When HgSSeZn (space group Pmm2, #25) (+3% biaxial strain in the (001) plane, other dimensions held) is calculated with DFT (r2SCAN), the calculated E_gap is 0.39 eV.
When BaSb₂ (space group P2₁/m, #11) (+1.5% biaxial strain in the (001) plane) is calculated with DFT (PBEsol), the mean atomic volume is 34.0 Å³/atom.
We ran MACE-MPA-0 (machine-learned potential) on Au2CuGe3 (space group P-3m1) (-0.75% biaxial strain in the (0001) plane) and found that its mean atomic volume is 18.7 Å³/atom.
When Co₂Mg (space group P6₃/mmc, #194) (spins ferromagnetic) is calculated with DFT (LDA), the formation enthalpy is -0.01 eV/atom.
When CdCu₅ (space group P6/mmm, #191) is calculated with PET-OMAD-S (machine-learned potential), the mean atomic volume is 13.5 Å³/atom.
We ran PET-OMat-S+D3(BJ) (machine-learned potential) on HfSSe (space group R3m, #160) (+2.4% uniaxial strain along [1-100]) and found that its mean atomic volume is 22.9 Å³/atom.
We ran DFT (PBE) on HZO (HfZrO₄) (space group Pc, #7) (+3% biaxial strain in the (001) plane, other dimensions held) (remark: doubtful) and found that its m_h* (harmonic average over directions) is 2.362 m0.
We ran vdW-DF-cx on GaO₄TlZn (space group R3m, #160) and found that its calculated E_gap is 0.34 eV.
When MoN₂Ta (space group Imm2, #44) is calculated with optB88-vdW, the average DOS within approximately ±0.2 eV of the Fermi level is 0.362 states/eV per atom and the mean carrier speed at the Fermi energy is 4.799 10⁵ m/s.
When NbSiC2 (space group P3m1) is calculated with PET-OMat-S (machine-learned potential), the single-crystal elastic constant C44 is 21.09 GPa.
When layered perovskite Li₂O₇SrTa₂ (space group I4/mmm, #139) is calculated with DFT (PBEsol), the m_h* (harmonic average over directions) is 1.520 m0.
We ran DFT (LDA) on NSc₃Y (space group Pm-3m, #221) (remark: without LO-TO splitting) and found that its highest-frequency Γ mode without LO–TO splitting is 334 1/cm.
We ran PBE+U on BaO₁₅Sr₂V₆ (space group C2, #5) and found that its maximum site-projected spin moment is 1.010 μB.
We ran SevenNet-0 (machine-learned potential) on PbS₂SeZn₂ (space group P3m1, #156) and found that its mean atomic volume is 25.2 Å³/atom.
When Fe₂GaMn (space group I4/mmm, #139) is calculated with DFT (PBEsol), the D_calc is 8.766 g/cc, the average nearest-neighbour interatomic distance is 2.441 angstrom, the lattice parameter a is 3.987 angstrom, the lattice constant c is 5.635 angstrom and the ⟨d⟩ from the Ga site to its 8 NNs is 2.441 angstrom.
As measured, unstrained AlN (2H, P63mc) has a band gap of 6.2 eV (direct). We ran WC on wurtzite aluminum nitride (space group P6₃mc, #186) (-2.4% biaxial strain in the (10-10) plane, other dimensions held) and found that its calculated smallest direct gap is 4.298 eV.
We ran DFT (PBE) on beta-AlCo (remark: doubtful) and found that its mean carrier speed at the Fermi energy is 2.836 10⁵ m/s and its single-crystal elastic constant C11 is 280.6 GPa.
We ran GLLB-SC on matlockite (ClFPb) and found that its electron effective mass m* is 0.52 m0.
When C₄NbTa₃ (space group Pm-3m, #221) is calculated with MACE-MPA-0 (machine-learned potential), the isotropic aggregate V_P is 7.187 km s⁻¹, the transverse sound velocity v_t of the polycrystalline aggregate is 4.059 km s⁻¹ and the elastic Debye temperature θ_D is 600.1 K.
When Al₂AsSb (space group R3m, #160) (+1.5% biaxial strain in the (0001) plane) is calculated with DFT (PBE), the E(ε) − E(0) is 4.347 meV/atom and the average in-plane stress (σ_xx + σ_yy)/2 (tensile > 0) is 1.738 GPa.
We ran DFT (PBE) on strontium germanate (SrGeO₃) (space group R32, #155) (at 20 GPa) (remark: without LO-TO splitting) and found that its highest-frequency Γ mode without LO–TO splitting is 809 1/cm.
We ran PBE+D3(BJ) on Ga₂Li₂Se₃Te (space group P3m1, #156) (on the lattice of In2Ga2Se3Te) and found that its calculated E_gap is 0.00 eV.
When N₂NaNb (space group R-3m, #166) is calculated with DFT (r2SCAN), the electron effective mass m* is 0.63 m0.
When Mg2GeO4 (spinel, Fd-3m) is measured, the shear modulus is 110 GPa (single crystal, 298 K). When magnesium orthogermanate (Mg₂GeO₄) (space group P-3m1, #164) is calculated with MACE-MPA-0 (machine-learned potential), the G_Hill is 57.10 GPa, the polycrystalline Young's modulus (Hill) is 145.7 GPa, the single-crystal elastic constant C11 is 159.9 GPa, the single-crystal elastic constant C12 is 72.63 GPa, the single-crystal elastic constant C13 is 56.80 GPa and the single-crystal elastic constant C33 is 308.1 GPa.
We ran DFT (PBEsol) on orthorhombic Ag₃Sn (+2.4% biaxial strain in the (001) plane) (remark: doubtful) and found that its E(ε) − E(0) is 7.650 meV/atom.
When Al₃As₂Sb (space group P3m1, #156) (-0.5% biaxial strain in the (0001) plane) is calculated with DFT (LDA), the electron effective mass m* is 0.20 m0.
When GeMg₂O₆Si (space group Cc, #9) (+3% shear strain between [100] and [010]) is calculated with DFT (PBEsol) (remark: doubtful), the m_h* (harmonic average over directions) is 3.723 m0.
When a nanosheet of BiInSnTe₄ (+0.75% biaxial strain in its plane) is calculated with DFT (PBE), the m_h* (harmonic average over directions) is 0.247 m0, the E(ε) − E(0) is 0.540 meV/atom and the average in-plane stress (tensile positive) is 0.658 N/m.
As measured, CaSnO3 (perovskite, Pnma) at ambient pressure has an optical gap of 4.44 eV. When CaSnO3 (space group R3m) (at 8 GPa) is calculated with DFT (r2SCAN), the calculated E_gap is 3.33 eV.
When AgI₆Rb₂Sb (space group P4/mmm, #123) is calculated with WC, the calculated E_gap is 0.00 eV.
We ran BLYP on calcite-type iron borate (remark: doubtful: it includes the strain energy of another functional's geometry) and found that its formation enthalpy is -1.90 eV/atom.
We ran DFT (PBE) on CuAg2TeS3Br (space group Cm) and found that its mean atomic volume is 24.4 Å³/atom.